DFT results

rhombohedral Ag<sub>2</sub>PbMnCl<sub>6</sub>(11-20) slab [R-3], 13.3 Å thick film / PBEsol / surface energy per unit area 0.18 J/m²
tetragonal Y<sub>4</sub>IrAg<sub>3</sub>(110) slab [P4/mmm], 12.4 Å thick film / r²SCAN+rVV10 / surface energy per unit area 1.24 J/m²